Computed values

The (Y_Hf–C_O) defect complex in m-HfO₂ (charge 0, spin 1/2, on the O site with 3 Hf at a mean 2.08 Å, about C1 symmetry, nucleus: Hf with 7 O at 2.05 to 2.22 Å, 3.09 Å from the atom with the most spin) was studied in DD-PBE0 on HSE06 geometries, where its spin density integrated over the atom's Voronoi cell equals 0.007 electrons. Within r²SCAN+rVV10//rev-vdW-DF2, CH2CHNH2 adsorbed on Al-terminated Ni2Al3(10-11) (remark: the same calculation in rev-vdW-DF2 missed its lab check) is found to have an adsorbate binding energy (negative = attractive) of -2.48 eV and a reaction energy to form it from the gases CH₄, NH₃ and H₂ of 0.65 eV.